Simulation summary

formula & symmetry & case & method & surface formation energy [J m-2] & experiment \\
\hline
hcp elemental magnesium (10-10) & - & t$_{film}$ = 16.5 Å & PET-MAD-S 1.6 (machine-learned potential) & 0.69 & Mg (P63/mmc): mean surface energy = 0.79 J/m² \\
orthorhombic AlAs$_{3}$GaIn (010) & Imm2 & t$_{film}$ = 8.3 Å & PBE & 0.56 & - \\